DFT results

## cubic Ca2Sn
r²SCAN results
calculated smallest direct gap: 0.974 eV
measured: Ca2Sn (Pnma): band gap 0.9 eV (298 K, from conductivity slope or optical absorption edge, not stated which)

## tetragonal CsRbN3I (space group P4212, tetragonal)
PBEsol results
calculated band gap: 4.15 eV

## tetragonal Sr3Sc2Au2O5Se2 (space group I4/mmm, tetragonal)
HSE06 results
calculated smallest direct gap: 1.437 eV

## RbTaF6 (space group Fm-3m)
r²SCAN results
remark: doubtful: two programs disagree under PBEsol
mean distance from the Rb site to its 6 nearest neighbours: 2.812 Å